Simulation summary

Crystal & Space group & Method & Result \\
\hline
Ce2US5 & Pnma, No. 62 & r2SCAN & electron DOS mass m$_{de}$ 0.51 m_0; electron effective density of states (Nc) at 300 K 9.1e+18 cm⁻³; gap to the next-higher conduction band in the same spin channel 0.12 eV; energy separation to the opposite-spin conduction band minimum 0.50 eV; hole eff. mass 11 m_0; m*$_{DOS}$,h 4.7 m_0 \\
C$_6$H$_6$ClN$_3$ & P2$_1$/c, no. 14 & r2SCAN+rVV10 & electron DOS mass m$_{de}$ 4.4 m_0; electron effective density of states (Nc) at 300 K 2.3e+20 cm⁻³; energy separation to the next conduction band 0.00 eV; hole eff. mass 3.1 m_0; m*$_{DOS}$,h 4.8 m_0; effective density of states in the valence band at 300 K 2.7e+20 cm⁻³ \\
Rb$_2$Ce$_2$S$_5$ & Cmce, no. 64 & r2SCAN+rVV10 & electron DOS mass m$_{de}$ 13 m_0; electron effective density of states (Nc) at 300 K 1.1e+21 cm⁻³; energy separation to the next conduction band 0.00 eV; hole eff. mass 1.7 m_0; m*$_{DOS}$,h 5.3 m_0; effective density of states in the valence band at 300 K 3e+20 cm⁻³ \\
C$_{12}$H$_{23}$NO$_6$ & P1, no. 1 & r2SCAN+rVV10 & electron DOS mass m$_{de}$ 17 m_0; electron effective density of states (Nc) at 300 K 1.8e+21 cm⁻³; energy separation to the next conduction band 0.49 eV; hole eff. mass 8.3 m_0; m*$_{DOS}$,h 8.6 m_0; effective density of states in the valence band at 300 K 6.3e+20 cm⁻³ \\
K$_2$MgZr$_2$Se$_6$ & C2/m, no. 12 & r2SCAN+rVV10 & electron DOS mass m$_{de}$ 2.0 m_0; electron effective density of states (Nc) at 300 K 7.4e+19 cm⁻³; energy separation to the next conduction band 0.15 eV; hole eff. mass 0.63 m_0; m*$_{DOS}$,h 1.6 m_0; effective density of states in the valence band at 300 K 5.1e+19 cm⁻³ \\
Rb$_2$Si$_2$S$_5$ & C2/c, no. 15 & r2SCAN+rVV10 & electron DOS mass m$_{de}$ 1.4 m_0; electron effective density of states (Nc) at 300 K 4e+19 cm⁻³; energy separation to the next conduction band 0.02 eV; hole eff. mass 4.7 m_0; m*$_{DOS}$,h 7.2 m_0; effective density of states in the valence band at 300 K 4.8e+20 cm⁻³ \\
bandylite (Cu[B(OH)$_4$]Cl) & - & r2SCAN & electron DOS mass m$_{de}$ 18 m_0; electron effective density of states (Nc) at 300 K 1.9e+21 cm⁻³; gap to the next-higher conduction band in the same spin channel 0.00 eV; hole eff. mass 2.0 m_0; m*$_{DOS}$,h 6.5 m_0; effective density of states in the valence band at 300 K 4.2e+20 cm⁻³ \\
PuZrF$_7$ & P2$_1$, no. 4 & r2SCAN & electron DOS mass m$_{de}$ 15 m_0; electron effective density of states (Nc) at 300 K 1.4e+21 cm⁻³; gap to the next-higher conduction band in the same spin channel 0.00 eV; energy separation to the opposite-spin conduction band minimum 1.35 eV; m*$_{DOS}$,h 29 m_0; effective density of states in the valence band at 300 K 4e+21 cm⁻³ \\
Yb$_2$CoRhO$_6$ & C2/m, no. 12 & r2SCAN+U & electron DOS mass m$_{de}$ 35 m_0; electron effective density of states (Nc) at 300 K 5.2e+21 cm⁻³; gap to the next-higher conduction band in the same spin channel 0.00 eV; hole eff. mass 5.0 m_0; m*$_{DOS}$,h 8.0 m_0; effective density of states in the valence band at 300 K 5.7e+20 cm⁻³ \\
RbTeSe & C2 & r2SCAN+rVV10 & electron DOS mass m$_{de}$ 0.78 m_0; electron effective density of states (Nc) at 300 K 1.7e+19 cm⁻³; energy separation to the next conduction band 0.69 eV; hole eff. mass 2.3 m_0; m*$_{DOS}$,h 3.5 m_0; effective density of states in the valence band at 300 K 1.7e+20 cm⁻³ \\
Tl$_2$TaCl$_4$F$_2$ & C2/m, no. 12 & r2SCAN+rVV10 & electron DOS mass m$_{de}$ 11 m_0; electron effective density of states (Nc) at 300 K 9.2e+20 cm⁻³; gap to the next-higher conduction band in the same spin channel 0.01 eV; hole eff. mass 4.5 m_0; m*$_{DOS}$,h 5.0 m_0; effective density of states in the valence band at 300 K 2.8e+20 cm⁻³ \\
K$_3$MoO(SH)S$_3$ & Pmn2$_1$, no. 31 & r2SCAN+rVV10 & electron DOS mass m$_{de}$ 2.9 m_0; electron effective density of states (Nc) at 300 K 1.3e+20 cm⁻³; energy separation to the next conduction band 0.00 eV; hole eff. mass 5.8 m_0; m*$_{DOS}$,h 6.3 m_0; effective density of states in the valence band at 300 K 4e+20 cm⁻³ \\
C$_3$H$_3$Br$_2$Cu$_2$N$_3$ & P6$_3$mc, no. 186 & r2SCAN+rVV10 & electron DOS mass m$_{de}$ 15 m_0; electron effective density of states (Nc) at 300 K 1.4e+21 cm⁻³; energy separation to the next conduction band 0.00 eV; hole eff. mass 8.3 m_0; m*$_{DOS}$,h 8.7 m_0; effective density of states in the valence band at 300 K 6.5e+20 cm⁻³ \\
NH$_4$VBr$_3$ & P6$_3$, no. 173 & r2SCAN+U+rVV10 & electron DOS mass m$_{de}$ 11 m_0; electron effective density of states (Nc) at 300 K 9.4e+20 cm⁻³; gap to the next-higher conduction band in the same spin channel 0.00 eV; hole eff. mass 6.9 m_0; m*$_{DOS}$,h 10 m_0; effective density of states in the valence band at 300 K 8.4e+20 cm⁻³ \\
CaFeV(P2O7)2 & P1 & r2SCAN+U & electron DOS mass m$_{de}$ 17 m_0; electron effective density of states (Nc) at 300 K 1.7e+21 cm⁻³; gap to the next-higher conduction band in the same spin channel 0.03 eV; energy separation to the opposite-spin conduction band minimum 1.44 eV; hole eff. mass 18 m_0; m*$_{DOS}$,h 9.5 m_0 \\
Fr$_3$VCl$_6$·4H$_2$O & Immm, no. 71 & r2SCAN+U & electron DOS mass m$_{de}$ 8.6 m_0; electron effective density of states (Nc) at 300 K 6.3e+20 cm⁻³; gap to the next-higher conduction band in the same spin channel 1.66 eV; energy separation to the opposite-spin conduction band minimum 1.26 eV; hole eff. mass 13 m_0; m*$_{DOS}$,h 7.4 m_0 \\
CuTi$_3$Sn$_2$(PO$_4$)$_6$ & P1, no. 1 & r2SCAN+U & electron DOS mass m$_{de}$ 6.6 m_0; electron effective density of states (Nc) at 300 K 4.2e+20 cm⁻³; gap to the next-higher conduction band in the same spin channel 0.94 eV; energy separation to the opposite-spin conduction band minimum 1.01 eV; hole eff. mass 40 m_0; m*$_{DOS}$,h 12 m_0 \\
La$_3$PdGa$_5$O$_{14}$ & P321, no. 150 & r2SCAN & electron DOS mass m$_{de}$ 14 m_0; electron effective density of states (Nc) at 300 K 1.3e+21 cm⁻³; energy separation to the next conduction band 0.01 eV; hole eff. mass 5.6 m_0; m*$_{DOS}$,h 11 m_0; effective density of states in the valence band at 300 K 9e+20 cm⁻³ \\
CoTiF6 & C2/m & r2SCAN+U & electron DOS mass m$_{de}$ 10 m_0; electron effective density of states (Nc) at 300 K 8e+20 cm⁻³; gap to the next-higher conduction band in the same spin channel 0.03 eV; hole eff. mass 17 m_0; m*$_{DOS}$,h 14 m_0; effective density of states in the valence band at 300 K 1.3e+21 cm⁻³ \\
C$_4$H$_3$BrN$_2$O & P2$_1$/c, no. 14 & r2SCAN+rVV10 & electron DOS mass m$_{de}$ 4.8 m_0; electron effective density of states (Nc) at 300 K 2.7e+20 cm⁻³; energy separation to the next conduction band 0.00 eV; hole eff. mass 3.4 m_0; m*$_{DOS}$,h 3.8 m_0; effective density of states in the valence band at 300 K 1.9e+20 cm⁻³ \\
Cr$_2$AmF$_{12}$ & P-1, no. 2 & r2SCAN+U+rVV10 & electron DOS mass m$_{de}$ 18 m_0; electron effective density of states (Nc) at 300 K 1.9e+21 cm⁻³; gap to the next-higher conduction band in the same spin channel 0.40 eV; energy separation to the opposite-spin conduction band minimum 2.05 eV; hole eff. mass 7.9 m_0; in-plane effective mass of holes 9.3 m_0 \\
LiTlCdO$_3$ & P2$_1$/m, no. 11 & r2SCAN & electron DOS mass m$_{de}$ 0.24 m_0; electron effective density of states (Nc) at 300 K 2.9e+18 cm⁻³; energy separation to the next conduction band 2.13 eV; hole eff. mass 1.7 m_0; m*$_{DOS}$,h 4.3 m_0; effective density of states in the valence band at 300 K 2.3e+20 cm⁻³ \\
C$_{12}$H$_{24}$N$_6$O$_6$S$_4$ & P-1, no. 2 & r2SCAN+rVV10 & electron DOS mass m$_{de}$ 6.4 m_0; electron effective density of states (Nc) at 300 K 4.1e+20 cm⁻³; energy separation to the next conduction band 1.03 eV; hole eff. mass 15 m_0; m*$_{DOS}$,h 11 m_0; effective density of states in the valence band at 300 K 9e+20 cm⁻³ \\
NaBBr3 & P2_1/c, No. 14 & r2SCAN+rVV10 & electron DOS mass m$_{de}$ 1.1 m_0; electron effective density of states (Nc) at 300 K 3e+19 cm⁻³; energy separation to the next conduction band 0.20 eV; hole eff. mass 3.5 m_0; m*$_{DOS}$,h 6.5 m_0; effective density of states in the valence band at 300 K 4.2e+20 cm⁻³ \\
Tl$_2$SrCrCl$_6$ & P-1, no. 2 & r2SCAN+U+rVV10 & electron DOS mass m$_{de}$ 3.1 m_0; electron effective density of states (Nc) at 300 K 1.4e+20 cm⁻³; gap to the next-higher conduction band in the same spin channel 0.70 eV; energy separation to the opposite-spin conduction band minimum 0.67 eV; hole eff. mass 2.9 m_0; m*$_{DOS}$,h 4.4 m_0 \\
Sr4GeP4 & P-43n & r2SCAN+rVV10 & electron DOS mass m$_{de}$ 2.1 m_0; electron effective density of states (Nc) at 300 K 7.4e+19 cm⁻³; energy separation to the next conduction band 0.00 eV; hole eff. mass 1.2 m_0; m*$_{DOS}$,h 2.4 m_0; effective density of states in the valence band at 300 K 9.3e+19 cm⁻³ \\
MnVF$_5$ & Immm, no. 71 & r2SCAN+U & electron DOS mass m$_{de}$ 31 m_0; electron effective density of states (Nc) at 300 K 4.2e+21 cm⁻³; gap to the next-higher conduction band in the same spin channel 1.18 eV; hole eff. mass 19 m_0; m*$_{DOS}$,h 19 m_0; effective density of states in the valence band at 300 K 2.1e+21 cm⁻³ \\
K$_2$BaCd$_2$H$_8$ & R-3m, no. 166 & r2SCAN & electron DOS mass m$_{de}$ 1.8 m_0; electron effective density of states (Nc) at 300 K 6e+19 cm⁻³; energy separation to the next conduction band 0.00 eV; hole eff. mass 2.0 m_0; m*$_{DOS}$,h 8.3 m_0; effective density of states in the valence band at 300 K 6e+20 cm⁻³ \\
Sr$_3$TeSe$_2$ & P-3m1, no. 164 & r2SCAN+rVV10 & electron DOS mass m$_{de}$ 0.96 m_0; electron effective density of states (Nc) at 300 K 2.4e+19 cm⁻³; energy separation to the next conduction band 1.47 eV; hole eff. mass 0.87 m_0; m*$_{DOS}$,h 1.4 m_0; effective density of states in the valence band at 300 K 4.2e+19 cm⁻³ \\
Tm4(Te4O10)(SO4)4 & P-1 & r2SCAN & electron DOS mass m$_{de}$ 3.3 m_0; electron effective density of states (Nc) at 300 K 1.5e+20 cm⁻³; energy separation to the next conduction band 0.57 eV; hole eff. mass 7.2 m_0; m*$_{DOS}$,h 6.7 m_0; effective density of states in the valence band at 300 K 4.3e+20 cm⁻³ \\
Tl$_2$WI$_2$Cl$_4$ & C2/m, no. 12 & r2SCAN+U+rVV10 & electron DOS mass m$_{de}$ 2.8 m_0; electron effective density of states (Nc) at 300 K 1.2e+20 cm⁻³; gap to the next-higher conduction band in the same spin channel 0.96 eV; hole eff. mass 1.1 m_0; m*$_{DOS}$,h 2.1 m_0; effective density of states in the valence band at 300 K 7.8e+19 cm⁻³ \\
Mg$_{14}$MnVO$_{16}$ & P4/mmm, no. 123 & r2SCAN+U & electron DOS mass m$_{de}$ 0.37 m_0; electron effective density of states (Nc) at 300 K 5.6e+18 cm⁻³; gap to the next-higher conduction band in the same spin channel 1.05 eV; m*$_{DOS}$,h 29 m_0; effective density of states in the valence band at 300 K 3.9e+21 cm⁻³; E(VB) − E(VB−1) in the spin channel of the valence-band maximum 0.00 eV \\